DFT results

According to r2SCAN+rVV10, triclinic HgIn6Te4 (space group P-1) has an elongation of the equilibrium crystal habit of 1.01, a flatness of the equilibrium crystal shape of 1.05, a fractional area of the dominant set of symmetry-equivalent faces on the Wulff polyhedron of 12 %, a weighted surface energy of the Wulff shape of 0.375 J m⁻², an E_form (5 nm NP) of -0.136 eV/atom and an ECS sphericity of 0.95.
At the DFT-r2SCAN level, monoclinic YZr5N6 (space group C2/m) shows an elongation of the equilibrium crystal habit of 1, a flatness of the equilibrium crystal shape of 1, a weighted surface energy of the Wulff shape of 1.501 J m⁻² and an E_form (5 nm NP) of -1.765 eV/atom.
According to r2SCAN+rVV10, hexagonal PrPt5 (space group P6/mmm) has an elongation of the equilibrium crystal habit of 1.1, a flatness of the equilibrium crystal shape of 1, a fractional area of the dominant set of symmetry-equivalent faces on the Wulff polyhedron of 27 %, a weighted surface energy of the Wulff shape of 2.09 J m⁻², an E_form (5 nm NP) of -0.461 eV/atom and an ECS sphericity of 0.98.
At the DFT-r2SCAN level, orthorhombic Sc2ZnGa5 (space group Pbam) shows an elongation of the equilibrium crystal habit of 1.02, a flatness of the equilibrium crystal shape of 1.02, a weighted surface energy of the Wulff shape of 1.22 J m⁻², an E_form (5 nm NP) of -0.358 eV/atom and an ECS sphericity of 0.95.
According to r2SCAN+rVV10, hexagonal La5Sn3 (space group P63/mcm) has an elongation of the equilibrium crystal habit of 1, a flatness of the equilibrium crystal shape of 1.1, a fractional area of the dominant set of symmetry-equivalent faces on the Wulff polyhedron of 35 %, a weighted surface energy of the Wulff shape of 0.979 J m⁻², an E_form (5 nm NP) of -0.580 eV/atom and an ECS sphericity of 0.96.
At the r2SCAN+rVV10 level, Li6PbBi (space group P4/mmm) shows an elongation of the equilibrium crystal habit of 1.05, a flatness of the equilibrium crystal shape of 1, a fractional area of the dominant set of symmetry-equivalent faces on the Wulff polyhedron of 73 %, a weighted surface energy of the Wulff shape of 0.643 J m⁻², an E_form (5 nm NP) of -0.391 eV/atom and an ECS sphericity of 0.92.
According to DFT-r2SCAN, CaFe2O4-type BaGd2O4 has an elongation of the equilibrium crystal habit of 1.1, a flatness of the equilibrium crystal shape of 1.088, a fractional area of the dominant set of symmetry-equivalent faces on the Wulff polyhedron of 23 %, a weighted surface energy of the Wulff shape of 1.01 J m⁻², an E_form (5 nm NP) of -3.348 eV/atom and an ECS sphericity of 0.93.
According to DFT-r2SCAN, trigonal Gd3AsS2 (space group P-3m1) has an elongation of the equilibrium crystal habit of 1, a flatness of the equilibrium crystal shape of 1.01, a fractional area of the dominant set of symmetry-equivalent faces on the Wulff polyhedron of 100 %, a weighted surface energy of the Wulff shape of 0.71 J m⁻², an E_form (5 nm NP) of -1.956 eV/atom and an ECS sphericity of 0.81.
At the DFT-r2SCAN level, TaW7 (space group P4/mmm) shows an elongation of the equilibrium crystal habit of 1.01, a flatness of the equilibrium crystal shape of 1, a fractional area of the dominant set of symmetry-equivalent faces on the Wulff polyhedron of 34 %, a weighted surface energy of the Wulff shape of 3.62 J m⁻², an E_form (5 nm NP) of 0.400 eV/atom and an ECS sphericity of 0.96.
According to r2SCAN+rVV10, Ba3Sn2O7 (space group I4/mmm) has an elongation of the equilibrium crystal habit of 1, a flatness of the equilibrium crystal shape of 1.684, a fractional area of the dominant set of symmetry-equivalent faces on the Wulff polyhedron of 47 %, a weighted surface energy of the Wulff shape of 1.03 J m⁻², an E_form (5 nm NP) of -2.502 eV/atom and an ECS sphericity of 0.84.
According to DFT-r2SCAN, tetragonal Fe6AlGe (space group P4/mmm) has an elongation of the equilibrium crystal habit of 1, a flatness of the equilibrium crystal shape of 1.05, a weighted surface energy of the Wulff shape of 2.10 J m⁻², an E_form (5 nm NP) of 0.073 eV/atom and an ECS sphericity of 0.96.
At the r2SCAN+rVV10 level, tetragonal RbAuPb3 (space group I4mm) shows an elongation of the equilibrium crystal habit of 1, a flatness of the equilibrium crystal shape of 1.05, a fractional area of the dominant set of symmetry-equivalent faces on the Wulff polyhedron of 28 %, a weighted surface energy of the Wulff shape of 0.50 J m⁻², an E_form (5 nm NP) of -0.094 eV/atom and an ECS sphericity of 0.97.
According to DFT-r2SCAN, cubic MnPt7 (space group Fm-3m) has an elongation of the equilibrium crystal habit of 1, a flatness of the equilibrium crystal shape of 1, a fractional area of the dominant set of symmetry-equivalent faces on the Wulff polyhedron of 65 %, a weighted surface energy of the Wulff shape of 1.793 J m⁻², an E_form (5 nm NP) of -0.053 eV/atom and an ECS sphericity of 0.93.
At the r2SCAN+rVV10 level, hexagonal YbAuSn (space group P-6m2) shows an elongation of the equilibrium crystal habit of 1, a flatness of the equilibrium crystal shape of 1.18, a weighted surface energy of the Wulff shape of 1.174 J m⁻², an E_form (5 nm NP) of -0.628 eV/atom and an ECS sphericity of 0.95.
At the DFT-r2SCAN level, rhombohedral HoZrN2 (space group R-3m) shows an elongation of the equilibrium crystal habit of 1.01, a flatness of the equilibrium crystal shape of 1, a fractional area of the dominant set of symmetry-equivalent faces on the Wulff polyhedron of 100 %, a weighted surface energy of the Wulff shape of 1.40 J m⁻², an E_form (5 nm NP) of -1.855 eV/atom and an ECS sphericity of 0.81.
According to DFT-r2SCAN, orthorhombic Hf3In5 (space group Cmmm) has an elongation of the equilibrium crystal habit of 1.06, a flatness of the equilibrium crystal shape of 1.01, a weighted surface energy of the Wulff shape of 1.04 J m⁻², an E_form (5 nm NP) of -0.017 eV/atom and an ECS sphericity of 0.91.
At the DFT-r2SCAN level, hexagonal Hf5ZnSb3 (space group P63/mcm) shows an elongation of the equilibrium crystal habit of 1.19, a flatness of the equilibrium crystal shape of 1, a fractional area of the dominant set of symmetry-equivalent faces on the Wulff polyhedron of 55 %, a weighted surface energy of the Wulff shape of 1.32 J m⁻², an E_form (5 nm NP) of -0.351 eV/atom and an ECS sphericity of 0.93.
According to DFT-r2SCAN, Ti3InC2 (space group P63/mmc) has an elongation of the equilibrium crystal habit of 1, a flatness of the equilibrium crystal shape of 1.03, a fractional area of the dominant set of symmetry-equivalent faces on the Wulff polyhedron of 38 %, a weighted surface energy of the Wulff shape of 2.02 J m⁻², an E_form (5 nm NP) of -0.661 eV/atom and an ECS sphericity of 0.90.
At the DFT-r2SCAN level, tetragonal HfGeSe (space group P4/nmm) shows an elongation of the equilibrium crystal habit of 1, a flatness of the equilibrium crystal shape of 3.718, a fractional area of the dominant set of symmetry-equivalent faces on the Wulff polyhedron of 64 %, a weighted surface energy of the Wulff shape of 0.57 J m⁻², an E_form (5 nm NP) of -0.930 eV/atom and an ECS sphericity of 0.70.
At the DFT-r2SCAN level, CuMg4O5 (space group I4/mmm) shows an elongation of the equilibrium crystal habit of 1.11, a flatness of the equilibrium crystal shape of 1, a fractional area of the dominant set of symmetry-equivalent faces on the Wulff polyhedron of 69 %, a weighted surface energy of the Wulff shape of 0.97 J m⁻², an E_form (5 nm NP) of -2.411 eV/atom and an ECS sphericity of 0.81.
At the r2SCAN+rVV10 level, rhombohedral RbCeTe2 (space group R-3m) shows an elongation of the equilibrium crystal habit of 1, a flatness of the equilibrium crystal shape of 1.01, a weighted surface energy of the Wulff shape of 0.391 J m⁻² and an E_form (5 nm NP) of -1.526 eV/atom.
According to DFT-r2SCAN, KBi5Nb4O18 (space group Cm) (remark: with most of the surface rearranged) has an elongation of the equilibrium crystal habit of 1.075.
According to DFT-r2SCAN, Nb3Ir (space group Pm-3n) has an elongation of the equilibrium crystal habit of 1, a flatness of the equilibrium crystal shape of 1, a weighted surface energy of the Wulff shape of 2.827 J m⁻², an E_form (5 nm NP) of -0.121 eV/atom and an ECS sphericity of 0.99.
At the DFT-r2SCAN level, orthorhombic LaNiCd (space group Cmcm) shows an elongation of the equilibrium crystal habit of 1.01, a flatness of the equilibrium crystal shape of 1.11, a fractional area of the dominant set of symmetry-equivalent faces on the Wulff polyhedron of 47 %, a weighted surface energy of the Wulff shape of 0.87 J m⁻², an E_form (5 nm NP) of -0.176 eV/atom and an ECS sphericity of 0.92.